Calculated properties

DFT (LDA) predicts that orthorhombic CSi<sub>3</sub> (Fmm2) has an electronic DOS in a window of about ±0.2 eV centered on the Fermi energy of 0.113 states/eV per atom.
DFT (LDA) predicts that tetragonal AgIr<sub>2</sub>CuAl<sub>4</sub> (P4mm) has an electronic DOS in a window of about ±0.2 eV centered on the Fermi energy of 0.266 states/eV per atom.
mBEEF predicts that trigonal ordered In<sub>0.5</sub>Ga<sub>0.5</sub>Bi (P3m1) has an electronic DOS in a window of about ±0.2 eV centered on the Fermi energy of 0.085 states/eV per atom.
DFT (PBEsol) predicts that CrCo8 (I4/mmm) (remark: doubtful) has an electronic DOS in a window of about ±0.2 eV centered on the Fermi energy of 1.252 states/eV per atom, a near-E<sub>F</sub> spin polarization of -54.53 %, a G<sub>Hill</sub> of 127.0 GPa, a Young's modulus E in the Hill approximation of 321.4 GPa, an elastic constant C<sub>11</sub> of 435.6 GPa and an elastic constant C<sub>12</sub> of 64.73 GPa.
HISS+SOC predicts that Sc4PdAg (Cmmm) has an electronic DOS in a window of about ±0.2 eV centered on the Fermi energy of 0.642 states/eV per atom.
DFT (LDA) predicts that SrIrGe2 (R-3m) (+2.25% biaxial strain in the (0001) plane, other dimensions held) has an electronic DOS in a window of about ±0.2 eV centered on the Fermi energy of 0.667 states/eV per atom, an average v<sub>F</sub> of 4.037 10⁵ m/s, an energy relative to the unstrained structure of 17.16 meV/atom and a half-trace of the in-plane stress tensor (compression negative) of 5.793 GPa.
AM05 gives rhombohedral Ni<sub>2</sub>Ag<sub>3</sub> (R-3m) an electronic DOS in a window of about ±0.2 eV centered on the Fermi energy of 0.862 states/eV per atom and a near-E<sub>F</sub> spin polarization of -37.18 %.
DFT (LDA) predicts that tetragonal ZrIr<sub>2</sub>Pd (P4/mmm) (in the unit cell of ZrIr<sub>2</sub>Ni) has an electronic DOS in a window of about ±0.2 eV centered on the Fermi energy of 0.592 states/eV per atom and an average v<sub>F</sub> of 5.310 10⁵ m/s.
OFR2 gives TiGaB (P-6m2) (+0.5% biaxial strain in the (0001) plane) an electronic DOS in a window of about ±0.2 eV centered on the Fermi energy of 0.162 states/eV per atom, an average v<sub>F</sub> of 3.101 10⁵ m/s, an energy relative to the unstrained structure of 0.676 meV/atom and a half-trace of the in-plane stress tensor (compression negative) of 2.172 GPa.
r2SCAN+SOC gives tetragonal SrRuO<sub>3</sub> (I4/mcm) (+2% axial strain in the [001] direction) an electronic DOS in a window of about ±0.2 eV centered on the Fermi energy of 0.259 states/eV per atom, a highest spin moment of any atom of 1.440 Bohr magnetons and a maximum absolute site-resolved orbital moment m<sub>orb</sub> of 0.033 Bohr magnetons. In experiments on unstrained SrRuO3 (perovskite, Pnma), the ordered moment is 1.4 μB (for Ru, neutron diffraction).
hybrid DFT (HSE06) predicts that trigonal HfNb<sub>3</sub>Ga<sub>2</sub>N<sub>2</sub> (P3m1) has an electronic DOS in a window of about ±0.2 eV centered on the Fermi energy of 0.418 states/eV per atom.
DFT (PBEsol) gives AgTeF6 (Fm-3m) (+2.4% biaxial strain in the (111) plane) an electronic DOS in a window of about ±0.2 eV centered on the Fermi energy of 0.165 states/eV per atom, an energy relative to the unstrained structure of 1.647 meV/atom and a half-trace of the in-plane stress tensor (compression negative) of 0.572 GPa.